r2SCAN+U predicts that Sr2CoTaO6 (Fm-3m) has an average Sr vibrational frequency ωav of 135 cm-1, an average Co vibrational frequency ωav of 338 cm-1, an average Ta vibrational frequency ωav of 192 cm-1 and an average O vibrational frequency ωav of 440 cm-1.

r2SCAN+SOC predicts that AuCl (I41/amd) has an intrinsic electrical conductivity divided by the relaxation time at 900 K of 0.00058 ×10¹⁸ per Ω m s.

r²SCAN gives CuAuAl2O4 (P-6m2) (remark: signs depend on the cell's orientation) an electro-optic coefficient r22 of -0.02 pm/V.

HSE06+SOC gives cinnabar-type HgSe (P3221) an intrinsic electrical conductivity divided by the relaxation time at 900 K of 0.0016 ×10¹⁸ per Ω m s.

r²SCAN predicts that Ru2B3 (P6_3/mmc) has a max. phonon frequency of 758 cm-1, an average phonon frequency of 455 cm-1, a Debye temperature θD from the average phonon frequency of 873 K, a largest gap in the vibrational density of states (VDOS) of 114 cm-1, a zero-point vibrational energy of 84.6 meV/atom and a specific isochoric heat capacity cv at T = 298 K of 0.356 J g⁻¹ K⁻¹.

HSE06+SOC gives holes in Zn2HfO4 (C2/m) a Seebeck coefficient at 300 K and a carrier concentration of 1e+18 cm⁻³ of 577 μV/K, a Seebeck coefficient at 300 K and a carrier concentration of 1e+19 cm⁻³ of 382 μV/K, a Seebeck coefficient at 300 K and a carrier concentration of 1e+20 cm⁻³ of 213 μV/K and a Seebeck coefficient at 300 K and a carrier concentration of 1e+21 cm⁻³ of 110 μV/K.

r²SCAN predicts that tetragonal Aurivillius-phase barium bismuth titanate (remark: has imaginary modes) has a most negative phonon frequency of -157 cm-1, a max. phonon frequency of 845 cm-1 and a frequency of the uppermost LO branch as q → 0 of 837 cm-1.

r²SCAN gives β-calcium metasilicate (P-1) (at 300 kelvin) a lattice thermal conductivity along the a axis of 4.4 W m-1 K-1, a lattice thermal conductivity κl in the b direction of 5.8 W m-1 K-1 and a c-axis lattice thermal conductivity of 3.7 W m-1 K-1. Measurements on it find a thermal conductivity of 2.5 W/(m K) (wollastonite) and a thermal conductivity of 4.03 W/(m K) (wollastonite, polycrystal, 298 K, average over crystal orientations).

r²SCAN predicts that ZrRhIn5 (P4/mmm) has an Eliashberg coupling constant λ of 0.44, a percentage of the electron-phonon coupling constant λ from the three lowest branches of 20 %, a critical temperature for superconductivity of 0.39 K, a Tc^aniso of 0.70 K, a superconducting transition temperature from the McMillan formula of 0.44 K and a Tc (Allen-Dynes) of 0.45 K.

HSE06+SOC predicts that electrons in AsS2 (P-1) has a Seebeck coefficient at 600 K and a carrier concentration of 1e+18 cm⁻³ of -696 μV/K, a Seebeck coefficient at 600 K and a carrier concentration of 1e+19 cm⁻³ of -498 μV/K, a Seebeck coefficient at 600 K and a carrier concentration of 1e+20 cm⁻³ of -302 μV/K and a Seebeck coefficient at 600 K and a carrier concentration of 1e+21 cm⁻³ of -125 μV/K.

r²SCAN predicts that YIrAl (Pnma) has a rate of change of the top mode's frequency with pressure of 4.1 cm-1/GPa, a mode Grüneisen parameter γ of the highest optical phonon of 1.75, a minimum mode Grüneisen parameter for frequencies at or above 50 cm-1 of 1.2 and a K of 129 GPa.

HSE06+SOC predicts that electrons in Sr4Bi2O (I4/mmm) has a Seebeck coefficient at 300 K and a carrier concentration of 1e+18 cm⁻³ of -327 μV/K, a Seebeck coefficient at 300 K and a carrier concentration of 1e+19 cm⁻³ of -148 μV/K and a Seebeck coefficient at 300 K and a carrier concentration of 1e+20 cm⁻³ of -49 μV/K.

r²SCAN gives Zn2MoO4(SeO3) (P2_1) (at 300 kelvin) a phonon frequency below which 50% of the heat is carried for a grain size of 100 nm of 40 cm-1 and a phonon frequency below which 90% of the heat is carried for a grain size of 100 nm of 189 cm-1.

HSE06 predicts that C14H24FeKN8 (I4/m) has an optical dielectric constant of 2.49, an optical refractive index of 1.58, a n_max − n_min of 0.004, a reflectivity below the band gap of 0.050 and an αel of 35.5 Å³ per formula unit.

r²SCAN predicts that wurtzite zinc selenide (P6_3mc) has a hole polaron coupling constant α of 0.90 and an electron Fröhlich coupling constant of 0.38.

r²SCAN gives Al6(BO3)5F3 (P6_3/m) an rms thermal displacement of Al atoms parallel to c at 298 K of 0.055 Å, a 298 K rms displacement ⟨u_⊥c²⟩^(1/2) of aluminum atoms of 0.058 Å, an rms thermal displacement of B atoms parallel to c at 298 K of 0.061 Å, a 298 K rms displacement ⟨u_⊥c²⟩^(1/2) of boron atoms of 0.060 Å, an rms thermal displacement of O atoms parallel to c at 298 K of 0.065 Å and a 298 K rms displacement ⟨u_⊥c²⟩^(1/2) of oxygen atoms of 0.064 Å.